Calculated properties

r2SCAN with semicore states run on amorphous In-Zn-O with In:Zn = 1:1, O atom (bonded to 3 In and 1 Zn at 2.07 to 2.20 Å), quenched sample no. 3, free of defects (remark: such values missed their lab check; a learned potential made the glass; the sign means little, as η is near 1) finished: C_Q (e²qQ/h) of ¹⁷O = 1.24 MHz
HSE06 hybrid DFT run on Si, interstitial Si, charge +1, spin 1/2, about C3v symmetry, nucleus: Si with 5 Si at 2.35 to 2.47 Å, 2.41 Å from the atom with the most spin, mean of 3 alike (remark: this charge is never the stable one) finished: site spin magnetisation (Voronoi-cell integration) = 0.045 electrons, l = 0 projected spin population in the atom's PAW sphere = 0.005 electrons, p-orbital spin population in the atom's PAW sphere = 0.010 electrons, N_d↑ − N_d↓ in the atom's PAW sphere = 0.003 electrons
harmonic transition-state theory on RPBE//rev-vdW-DF2 run on elementary step CH3CN* + O* → CH2CN* + OH* on W(110) finished: log10 of the forward reaction rate per site in s⁻¹ at unit coverages and 200 °C = -7.2, log10 of the forward reaction rate per site in s⁻¹ at unit coverages and 300 °C = -3.7, log10 of the forward reaction rate per site in s⁻¹ at unit coverages and 400 °C = -1.3, 300 °C reverse rate constant per site at unit coverages, log10(k/s⁻¹) = 10.8
RPBE on rescaled rev-vdW-DF2 geometries run on Pt substituting for one Mo atom at a depth of 5.0 Å in Si-terminated tetragonal MoSi2(112) (remark: the same calculation in rev-vdW-DF2 missed its lab check on pure metals) finished: substitutional energy of Pt at the Mo site (μ_Pt and μ_Mo from the pure solids) = 1.32 eV
GGA-PBEsol run on khatyrkite (Al2Cu), Zn substitutional on Cu (remark: not checked against measurements) finished: lowest principal elastic dipole moment (positive sign: defect expands the lattice) = 2.7 eV, P_2, elastic dipole tensor eigenvalue with P_1 ≤ P_2 ≤ P_3 (positive for expansion) = 2.7 eV, maximum eigenvalue of the elastic dipole tensor P_ij (positive = expansive) = 3.0 eV
ωB97M-V/SMD//B3LYP-D4 run on intermediate in the aqueous oxidation of the Si-Ge bond of SiH(GeH3)(SiH3)-GeH3 (a cluster model of SiGe) by H2O2, 3 further explicit waters, etchant at 1 mol/L, multistep oxidation; at this point: adduct finished: Si–Ge(leaving group) Wiberg bond index = 0.93, IAO-derived charge of the silicon center = 0.38 e, intrinsic atomic orbital (IAO) charge of the departing germanium = 0.19 e, Si-O Wiberg bond order (new bond) = 0.33
ωB97M-V without VV10//ωB97X-D3(BJ) run on gaseous SiCl2(CO), name: carbonyldichlorosilicon finished: permanent electric dipole moment = 1.82 D
r2SCAN on r2SCAN+rVV10 geometries run on bare a-InGaZnO4, Zn atom (bonded to 2 C, and to O and Zn of the surface) of intact adsorbed ZnMe2, adsorbed at a surface density of 0.86 × 10¹⁴ per cm² (remark: one small patch, and a learned potential made the glass; at best metastable, as a reacted form is lower) finished: initial-state Bader charge of Zn (no core hole) = 0.93 e, Q_Bader of Zn (final state, incl. core-hole charge) = 1.48 e, number of electrons gained by the adsorbate on core-hole formation from Bader analysis, which overestimates the charge transfer = 0.21
detailed balance with unit sticking on r2SCAN+rVV10//rev-vdW-DF2 run on Ru(CO)4 on Ru/Si-terminated RuSi(110) (CsCl prototype) (remark: the same calculation in rev-vdW-DF2 missed its lab check on binding energies) finished: common logarithm of the desorption rate coefficient k_des in s⁻¹ at 200 °C = -20.6, common logarithm of the desorption rate coefficient k_des in s⁻¹ at 300 °C = -13.9, common logarithm of the desorption rate coefficient k_des in s⁻¹ at 400 °C = -9.2
r2SCAN meta-GGA run on amorphous In-Ga-O with In:Ga = 1:1, O atom (bonded to 3 In and 1 Ga; 3.72 Å from the defect) at interstitial H (charge -1; as a hydroxyl; nearest metals Ga at 2.6 Å, In at 2.6 Å, In at 2.6 Å, In at 2.7 Å and In at 3.2 Å) (remark: not checked against measurements; a learned potential made the glass; it may ionize in a larger cell; metals trap two of the electrons, and in HSE06 such forms are almost never as stable as charge +1; without the cell's charged background, about 0.2 eV higher per unit of positive charge; with the core hole its sign may differ) finished: ΔE_B(O 1s, initial state) with respect to the pristine-film O average = -0.06 eV, initial-state contribution to the O 1s binding energy shift, referenced to the same atom with no defect present = -0.18 eV
transition-state theory on optB88-vdW//r2SCAN+rVV10 run on amorphous SiO2 surface with an OH density of 4.1 nm⁻², reaction [C4H7O2]* + HfCl4 → Cl* + [C4H7O2]HfCl3 at a full inhibitor layer of butanoic acid (bound by nPrCOOH + OH* → C4H7O2* + H2O; 3.4 per nm²), less one molecule per cell,, supercell area 1.45 nm², p_gas = 10 Pa (remark: not checked against measurements; a higher saddle may lie on the way; an unconfirmed saddle; one patch of a glass that a learned potential made; the separated products may be too high; the slab has a lower form; with estimated vibrations) finished: log10 of the site-normalised net rate (s⁻¹) at 150 °C, parallel reactions not considered = -10.6, log10 of the site-normalised net rate (s⁻¹) at 250 °C, parallel reactions not considered = -5.1, log10 of the site-normalised net rate (s⁻¹) at 350 °C, parallel reactions not considered = -2.0
PBE0-D3(BJ)/SMD//B3LYP-D4 with no outer waters run on aqueous complexation reaction [Sc(H2O)7]3+ + NH2OH = [Sc(NH2OH)(H2O)6]3+ + H2O, ligand, in any protonation state: hydroxylamine (remark: the same calculation in ωB97M-V/SMD missed its lab check; the method's mean absolute error on like measurements is 8.8 log units) finished: binding constant expressed as log10 K at 25 °C = 5.4
PBE0-D3(BJ) run on the gas-phase reaction CrI → Cr + I finished: bond dissociation enthalpy, ΔH_298 = 249.7 kJ/mol, reaction entropy at 298 K and 1 bar = 85 J/(mol K)
HSE06 on r2SCAN+rVV10 geometries run on wurtzite-type GaN with magnesium substituted on 8.33% and hafnium on 8.33% of the cation sites, (0001) layer biaxially strained by 0%, one Ga40Mg4Hf4N48 quasirandom cell, no configurational averaging (remark: this method missed its lab check) finished: calculated band gap E_g (counting any defect levels) = 3.11 eV
r2SCAN-D4//ωB97X-D3(BJ) run on gaseous Sb(OEt)3, name: triethoxoantimony (remark: not checked against measurements) finished: vertical ionization energy = 8.72 eV, adiabatic ionisation energy to the rearranged cation = 8.19 eV, adiabatic electron affinity = 0.40 eV, vertical electron detachment energy of the anion = 2.05 eV
LAK on r2SCAN geometries run on amorphous InGaZnO_x (In/Ga/Zn molar ratio 1/4/1), O atom (bonded to 2 In and 2 Ga; 3.81 Å from the defect) at an O vacancy holding one H (charge +1; as H on metal; the missing O was bonded to 1 In and 2 Ga; nearest metals Ga at 1.7 Å, Ga at 1.9 Å, In at 2.2 Å, Ga at 3.4 Å and In at 3.4 Å) (remark: such values missed their lab check; a learned potential made the glass) finished: C_Q (e²qQ/h) of ¹⁷O = 2.14 MHz
r2SCAN meta-GGA run on amorphous InGaZnO_x (In/Ga/Zn molar ratio 2/1/2), In atom (bonded to 5 O; to 6 O without the defect; 2.37 Å from the defect) at an O vacancy (charge +2; the missing O was bonded to 2 In, 1 Ga and 1 Zn; nearest metals Zn at 1.9 Å, Ga at 2.0 Å, In at 2.4 Å, In at 2.6 Å and Ga at 3.3 Å) (remark: not checked against measurements; a learned potential made the glass; without the cell's charged background, about 0.2 eV higher per unit of positive charge; with the core hole its sign may differ) finished: ΔE_B(In 1s, initial state) with respect to the pristine-film In average = 0.32 eV, initial-state contribution to the In 1s binding energy shift, referenced to the same atom with no defect present = 0.34 eV
PBEsol on r2SCAN+rVV10 geometries run on slab model of the orthorhombic Pca21 HfO2 (011) surface (free-standing, 8 cation layers), polar axis along c, 1 NH3 adsorbed on each surface per 37 Å² cell (remark: not checked against measurements; includes the effect of the field from its faces' net charge; it may have no barrier to the lower form; rough, as the bare film leaves this phase; only metastable) finished: E_ads per NH3 on the clean slab (negative if exothermic) = -0.378 eV
rev-vdW-DF2 run on MoOF adsorbed on Mo(110) already carrying 7.1 N adatoms per square nanometre, supercell area of 1.12 nm² (remark: the layer rearranges into a higher form than its reference, and a lower one may exist) finished: total net Bader charge summed over the adsorbate atoms = -0.49 e, adsorbate-induced work function change = 0.30 eV, harmonic ν_max of the adsorbate = 626 1/cm
r2SCAN+rVV10 run on clean (0001) surface of ruthenium, Cl atom (in ClMoO; bonded to Mo) of reacted MoOCl4 (split into ClMoO (on Ru) and 3 × Cl (on Ru)), adsorbed at a surface density of 0.99 × 10¹⁴ per cm² (remark: other products may be lower) finished: d_Cl-Mo = 2.28 Å, vertical position with respect to the top non-H surface atom prior to adsorption = 3.5 Å
scalar-relativistic r2SCAN run on two-atom system of uncharged Ca and Sb in free space, lowest electronic state obtained, classical binary collision, repulsive part of the potential only, energy in the centre-of-mass frame (remark: not checked against measurements) finished: elastic momentum-transfer cross section Q_m at 100 eV = 4.81 Å², elastic momentum-transfer cross section Q_m at 300 eV = 2.84 Å², elastic momentum-transfer cross section Q_m at 1000 eV = 1.44 Å², elastic momentum-transfer cross section Q_m at 3000 eV = 0.715 Å²
r2SCAN + T-matrix and Boltzmann transport run on InP, W substitutional on In, defect charge +1, spin moment 2 μ_B, concentration 1·10²⁰ cm⁻³, neglecting scattering by free electrons and holes (remark: this method missed its lab check on dopants that give free carriers; the defect's scattering is probably a little low; leaves out scattering by the defect's spin or reorientation) finished: κ_ph at 300 K for a 20 nm phonon-boundary scattering length = 4.15 W/(m K), κ_ph at 300 K for a 100 nm phonon-boundary scattering length = 10.0 W/(m K), κ_ph at 300 K for a 1000 nm phonon-boundary scattering length = 21.7 W/(m K)
r2SCAN+rVV10//rev-vdW-DF2 run on an adlayer of SiCl on Ni/Si-terminated NiSi(010) (axes b < a < c), 1.16 nm² cell (remark: not checked against measurements; lies above a mixture of thinner and denser layers in rev-vdW-DF2) finished: adlayer energy of formation normalized per adsorbate, 3.5 adsorbates per nm², reference gases SiH4, HCl and H2 = -1.97 eV, adlayer energy of formation normalized per adsorbate, 5.2 adsorbates per nm², reference gases SiH4, HCl and H2 = -1.96 eV
B2GP-PLYP-D3(BJ)//ωB97X-D3(BJ) run on gas-phase dissociation Hf(SiMe3)(OMe)3 → Hf(SiMe3)(OMe)2 + OCH3 (remark: not checked against measurements) finished: 0 K bond dissociation energy = 5.60 eV
transition-state theory on rev-vdW-DF2//r2SCAN+rVV10 run on amorphous TiO2 with 4.1 OH per nm², bis(ethylcyclopentadienyl)ruthenium adsorbed on a full inhibitor layer of 3-hexyne (bound by hexyne + H* → C6H11*; 2.7 per nm²), less one molecule per cell,, 1.46 nm² cell (remark: not checked against measurements; one patch of a glass that a learned potential made; with estimated vibrations) finished: Arrhenius desorption activation energy of the intact molecule at 250 °C = 0.84 eV, base-10 logarithm of the rate constant for desorption of the intact molecule in s⁻¹ at 150 °C = 8.2, base-10 logarithm of the rate constant for desorption of the intact molecule in s⁻¹ at 250 °C = 10.2, base-10 logarithm of the rate constant for desorption of the intact molecule in s⁻¹ at 350 °C = 11.4
r2SCAN meta-GGA run on Ti segregant at the N-terminated Ru(0001)/TiN(111) coincidence interface, one impurity atom per 1.01 nm², near-coincidence match of 16:13 surface cells, in-plane rotation 13.9°, misfit accommodated by straining TiN 0.3% and 0.3% (remark: not checked against measurements; an idealized interface, with no sites tried inside the TiN) finished: free-surface segregation energy of a substitutional solute in ruthenium, segregated to the Ru fracture surface (negative if bound) = -0.54 eV
r2SCAN-D4//rev-vdW-DF2 run on solid In2(C10H22N2O2)(Me)4 (C10H22N2O2 has SMILES CC(C)(C)N([O-])CCN([O-])C(C)(C)C), molecular crystal, sp. gr. C2/c, Z(primitive) = 2, assumed isotypic with the Ga analogue (remark: the same calculation in rev-vdW-DF2 missed its lab check on differences between like compounds; the real compound may be bridged, and far less volatile) finished: ΔE_sub (static, no vibrations) = 109.1 kJ/mol, Δ_subH at 298 K (approximated by static Δ_subE − 2RT) = 104.1 kJ/mol, D4 dispersion contribution to the static sublimation energy = 71.3 kJ/mol
r2SCAN-D4//ωB97X-D3(BJ) run on polar dissociation of an isolated GeCl(NH2)3 molecule to GeCl(NH2)2⁺ and NH2⁻ by electron impact (remark: not checked against measurements) finished: reaction threshold energy from thermochemistry at 0 K = 9.84 eV
transition-state theory on rev-vdW-DF2 run on isolated Pt adatom on clean β-Mo2N(001) (remark: the same calculation in r2SCAN+rVV10 missed its lab check on barriers) finished: hop frequency per pathway in the second easiest direction at 25 °C = 9.9e-18 s⁻¹, hop frequency per pathway in the second easiest direction at 100 °C = 8.7e-12 s⁻¹, hop frequency per pathway in the second easiest direction at 250 °C = 5.2e-05 s⁻¹, hop frequency per pathway in the second easiest direction at 400 °C = 0.30 s⁻¹
RPBE run on cubic Ta (No. 229), one-dimensional strain normal to (100), laterally clamped (remark: the structure may change to another form before the highest stress; past the first instability in r2SCAN) finished: true tensile stress at 69% strain = 31.5 GPa
ωB97M-V/SMD//B3LYP-D4 with 12 explicit outer waters run on aqueous [Ga(HS)(H2O)5]²⁺ ion, octahedral, singlet; ligand, in any protonation state: sulfide finished: net intrinsic atomic orbital charge of the outer-sphere water molecules = 0.74 e
HSE06 hybrid DFT run on tetragonal (P42/nmc) HfO2 with In on 6.25% of the cation sites and Ta on 6.25% of the cation sites, stress-free, one quasi-random Hf28In2Ta2O64 cell (remark: not checked against measurements; the tetragonal cell is distorted, and is tetragonal only on average) finished: orientationally averaged ε_∞ = 4.41